Calculated properties

At the r2SCAN level, HfZr3Si8 [Cm] shows a mean distance from Hf to its 10 nearest neighbours of 2.797 Å and a mean distance from Zr to its 10 nearest neighbours of 2.809 Å.